DFT results

When the (010) surface of Co2Ge3 (C2/c) (4.9 Å film) is calculated with DFT (r2SCAN), the specific surface energy is 1.0 J/m². We ran DFT (LDA) on the (100) facet of tetragonal CaZrIr2Al (I-4m2) (8.4 Å film) (remark: doubtful: it includes the strain energy of another functional's geometry) and found that its specific surface energy is 1.8 J/m².